First-principles data

LDA run on orthorhombic Si2CGe (Pmn2_1), +2.4% uniaxial strain parallel to [010] finished: DOS near EF (about ±0.2 eV) = 0.175 states/eV per atom, E_strain = 5.384 meV atom⁻¹, uniaxial normal stress (compression negative) = 3.995 GPa
PBEsol run on trigonal Rb3ClBr2 (P-3m1) finished: bulk modulus K = 15 GPa